DFT results

Crystal, Space group, Functional, Result
Bi2MnF8, C2/m, r2SCAN+U, absolute value of eQV_zz/h at the manganese nucleus 18.4 MHz; highest nuclear quadrupole resonance frequency of manganese 5.27 MHz
Sc2ZnAl2, P4/mbm, r²SCAN, absolute value of eQV_zz/h at the zinc nucleus 0.151 MHz; highest nuclear quadrupole resonance frequency of zinc 0.045 MHz; zz component of the Al electric-field-gradient tensor in its principal axis system -2.54 ×10²¹ V/m²; Al quadrupolar asymmetry parameter η_Q 0.47; absolute value of eQV_zz/h at the aluminum nucleus 9.01 MHz; highest nuclear quadrupole resonance frequency of aluminum 2.60 MHz
SrMg4Au2, P4_2/mnm, r²SCAN, absolute value of eQV_zz/h at the magnesium nucleus 5.19 MHz; highest nuclear quadrupole resonance frequency of magnesium 1.45 MHz
Ba3MgMo2O9, C2, r2SCAN+U, absolute value of eQV_zz/h at the molybdenum nucleus 2.38 MHz; highest nuclear quadrupole resonance frequency of molybdenum 0.704 MHz
Ba2SrAl2P4, C2/m, r2SCAN+rVV10, absolute value of eQV_zz/h at the strontium nucleus 65.8 MHz; highest nuclear quadrupole resonance frequency of strontium 11.0 MHz; zz component of the Al electric-field-gradient tensor in its principal axis system -1.89 ×10²¹ V/m²; Al quadrupolar asymmetry parameter η_Q 0.12; absolute value of eQV_zz/h at the aluminum nucleus 6.70 MHz; highest nuclear quadrupole resonance frequency of aluminum 2.00 MHz
Eu2Sc2Sn2O, I4/mmm, r²SCAN, absolute value of eQV_zz/h at the scandium nucleus 5.96 MHz; highest nuclear quadrupole resonance frequency of scandium 1.28 MHz; zz component of the Sn electric-field-gradient tensor in its principal axis system -0.55 ×10²¹ V/m²; Sn quadrupolar asymmetry parameter η_Q 0.00; zz component of the O electric-field-gradient tensor in its principal axis system -0.24 ×10²¹ V/m²; O quadrupolar asymmetry parameter η_Q 0.00
Sr2CuRuO6, I4/m, r2SCAN+U, absolute value of eQV_zz/h at the copper nucleus 94.3 MHz; highest nuclear quadrupole resonance frequency of copper 47.1 MHz; zz component of the Ru electric-field-gradient tensor in its principal axis system -5.89 ×10²¹ V/m²; Ru quadrupolar asymmetry parameter η_Q 0.00; absolute value of eQV_zz/h at the ruthenium nucleus 65.6 MHz; highest nuclear quadrupole resonance frequency of ruthenium 19.7 MHz
Hf2MnZn, P4/mmm, r²SCAN, absolute value of eQV_zz/h at the manganese nucleus 20.5 MHz; highest nuclear quadrupole resonance frequency of manganese 6.16 MHz; zz component of the Zn electric-field-gradient tensor in its principal axis system -0.05 ×10²¹ V/m²; Zn quadrupolar asymmetry parameter η_Q 0.00; absolute value of eQV_zz/h at the zinc nucleus 0.146 MHz; highest nuclear quadrupole resonance frequency of zinc 0.044 MHz
Ba4SbP2, I-42d, r2SCAN+rVV10, absolute value of eQV_zz/h at the antimony nucleus 16.1 MHz; highest nuclear quadrupole resonance frequency of antimony 4.82 MHz; zz component of the P electric-field-gradient tensor in its principal axis system -1.73 ×10²¹ V/m²; P quadrupolar asymmetry parameter η_Q 0.07
ZrTiAuN, Cmcm, r²SCAN, absolute value of eQV_zz/h at the titanium nucleus 4.30 MHz; highest nuclear quadrupole resonance frequency of titanium 0.900 MHz; zz component of the N electric-field-gradient tensor in its principal axis system -0.62 ×10²¹ V/m²; N quadrupolar asymmetry parameter η_Q 0.90; absolute value of eQV_zz/h at the nitrogen nucleus 0.306 MHz; highest nuclear quadrupole resonance frequency of nitrogen 0.298 MHz
CsVH2Cl8, C2/m, r2SCAN+rVV10, absolute value of eQV_zz/h at the vanadium nucleus 0.818 MHz; highest nuclear quadrupole resonance frequency of vanadium 0.162 MHz; zz component of the H electric-field-gradient tensor in its principal axis system 1.97 ×10²¹ V/m²; H quadrupolar asymmetry parameter η_Q 0.00; absolute value of eQV_zz/h at the hydrogen nucleus 0.136 MHz; highest nuclear quadrupole resonance frequency of hydrogen 0.102 MHz
TiTaCo, Fmmm, r²SCAN, absolute value of eQV_zz/h at the tantalum nucleus 1528 MHz; highest nuclear quadrupole resonance frequency of tantalum 325 MHz; zz component of the Co electric-field-gradient tensor in its principal axis system 2.39 ×10²¹ V/m²; Co quadrupolar asymmetry parameter η_Q 0.63; absolute value of eQV_zz/h at the cobalt nucleus 24.3 MHz; highest nuclear quadrupole resonance frequency of cobalt 4.99 MHz
ZnMoN2, P6_3/mmc, r²SCAN, absolute value of eQV_zz/h at the molybdenum nucleus 1.74 MHz; highest nuclear quadrupole resonance frequency of molybdenum 0.522 MHz; zz component of the N electric-field-gradient tensor in its principal axis system -1.18 ×10²¹ V/m²; N quadrupolar asymmetry parameter η_Q 0.00; absolute value of eQV_zz/h at the nitrogen nucleus 0.581 MHz; highest nuclear quadrupole resonance frequency of nitrogen 0.436 MHz
ScZnSi, Pnma, r²SCAN, absolute value of eQV_zz/h at the zinc nucleus 8.62 MHz; highest nuclear quadrupole resonance frequency of zinc 2.57 MHz; zz component of the Si electric-field-gradient tensor in its principal axis system 2.98 ×10²¹ V/m²; Si quadrupolar asymmetry parameter η_Q 0.24
ScZrRuZn, P4mm, r²SCAN, absolute value of eQV_zz/h at the zirconium nucleus 3.80 MHz; highest nuclear quadrupole resonance frequency of zirconium 1.14 MHz; zz component of the Ru electric-field-gradient tensor in its principal axis system 1.57 ×10²¹ V/m²; Ru quadrupolar asymmetry parameter η_Q 0.00; absolute value of eQV_zz/h at the ruthenium nucleus 17.4 MHz; highest nuclear quadrupole resonance frequency of ruthenium 5.23 MHz
CdSiAsP, I2_12_12_1, r²SCAN, absolute value of eQV_zz/h at the arsenic nucleus 93.2 MHz; highest nuclear quadrupole resonance frequency of arsenic 52.4 MHz; zz component of the P electric-field-gradient tensor in its principal axis system -5.52 ×10²¹ V/m²; P quadrupolar asymmetry parameter η_Q 0.74
KNpVCl6, P-31c, r2SCAN+U, absolute value of eQV_zz/h at the vanadium nucleus 0.490 MHz; highest nuclear quadrupole resonance frequency of vanadium 0.105 MHz; zz component of the Cl electric-field-gradient tensor in its principal axis system -5.34 ×10²¹ V/m²; Cl quadrupolar asymmetry parameter η_Q 0.83; absolute value of eQV_zz/h at the chlorine nucleus 10.6 MHz; highest nuclear quadrupole resonance frequency of chlorine 5.85 MHz
Ba2NiSb2, Ibam, r2SCAN+rVV10, absolute value of eQV_zz/h at the nickel nucleus 8.57 MHz; highest nuclear quadrupole resonance frequency of nickel 4.83 MHz; zz component of the Sb electric-field-gradient tensor in its principal axis system -7.58 ×10²¹ V/m²; Sb quadrupolar asymmetry parameter η_Q 0.09; absolute value of eQV_zz/h at the antimony nucleus 99.6 MHz; highest nuclear quadrupole resonance frequency of antimony 29.8 MHz
RbLuBeF6, P21/m, r²SCAN, absolute value of eQV_zz/h at the lutetium nucleus 680 MHz; highest nuclear quadrupole resonance frequency of lutetium 132 MHz; zz component of the Be electric-field-gradient tensor in its principal axis system -0.072 ×10²¹ V/m²; Be quadrupolar asymmetry parameter η_Q 0.99; absolute value of eQV_zz/h at the beryllium nucleus 0.092 MHz; highest nuclear quadrupole resonance frequency of beryllium 0.053 MHz
RbZn2(BO3)Br2, R32, r²SCAN, absolute value of eQV_zz/h at the bromine nucleus 155 MHz; highest nuclear quadrupole resonance frequency of bromine 77.7 MHz
Sc4AlGeN2, P-6m2, r²SCAN, absolute value of eQV_zz/h at the germanium nucleus 113 MHz; highest nuclear quadrupole resonance frequency of germanium 18.9 MHz; zz component of the N electric-field-gradient tensor in its principal axis system 0.34 ×10²¹ V/m²; N quadrupolar asymmetry parameter η_Q 0.00; absolute value of eQV_zz/h at the nitrogen nucleus 0.168 MHz; highest nuclear quadrupole resonance frequency of nitrogen 0.126 MHz
Ba2HOBr, Cmme, r2SCAN+rVV10, absolute value of eQV_zz/h at the oxygen nucleus 0.647 MHz; highest nuclear quadrupole resonance frequency of oxygen 0.174 MHz; zz component of the H electric-field-gradient tensor in its principal axis system -0.034 ×10²¹ V/m²; H quadrupolar asymmetry parameter η_Q 0.54; absolute value of eQV_zz/h at the hydrogen nucleus 0.0024 MHz; highest nuclear quadrupole resonance frequency of hydrogen 0.0021 MHz
SrIr3Zn2, P6/mmm, r²SCAN, absolute value of eQV_zz/h at the zinc nucleus 28.4 MHz; highest nuclear quadrupole resonance frequency of zinc 8.51 MHz
KBiZnTe3, P2_1/m, r2SCAN+rVV10, absolute value of eQV_zz/h at the bismuth nucleus 67.8 MHz; highest nuclear quadrupole resonance frequency of bismuth 11.0 MHz; zz component of the Zn electric-field-gradient tensor in its principal axis system -1.60 ×10²¹ V/m²; Zn quadrupolar asymmetry parameter η_Q 0.16; absolute value of eQV_zz/h at the zinc nucleus 4.71 MHz; highest nuclear quadrupole resonance frequency of zinc 1.41 MHz